* Ru2Si in Pnma, manganese at the ruthenium position (site 2 of 2), 1-in-16 replacement: GGA-PBEsol a-axis lattice constant 5.247 Å, b lattice parameter 3.972 Å, cell parameter along the c axis 7.379 Å, mean dopant-site bond length (CN = 13) 2.670 Å, relative change in mean atomic volume -0.325 %
* Co3AsO8 in R-3m: r²SCAN a-axis lattice constant 5.588 Å, cell parameter along the c axis 13.68 Å
* Li3VOF5 in P1, scandium at the vanadium position, 1-in-4 replacement: r²SCAN a-axis lattice constant 4.961 Å, b lattice parameter 5.009 Å, cell parameter along the c axis 5.230 Å, avg. dopant–NN distance 1.853 Å, relative change in mean atomic volume 3.172 %
* Hf2NbAl in Cmcm: r²SCAN a-axis lattice constant 6.356 Å, b lattice parameter 9.934 Å, cell parameter along the c axis 4.889 Å
* BaAg2SiSe2Te2 in C2, bismuth at the selenium position, 1-in-8 replacement: r²SCAN a-axis lattice constant 10.31 Å, b lattice parameter 8.572 Å, cell parameter along the c axis 7.298 Å, avg. dopant–NN distance 2.624 Å, relative change in mean atomic volume 1.596 %
* Mg2NiAg in P4/mmm: r²SCAN a-axis lattice constant 3.077 Å, cell parameter along the c axis 6.700 Å, mass density 5.631 g/cm3, average nearest-neighbor distance 2.692 Å, minimum distance between any two atoms 2.635 Å
* Sc2VPt9 in P4/mmm: GGA-PBEsol a-axis lattice constant 3.920 Å, cell parameter along the c axis 11.80 Å
* CdZnGeSe4 in I-4, gallium at the zinc position, 1-in-5 replacement: r²SCAN a-axis lattice constant 5.556 Å, cell parameter along the c axis 11.80 Å, mean dopant-site bond length (CN = 4) 2.451 Å, relative change in mean atomic volume 1.130 %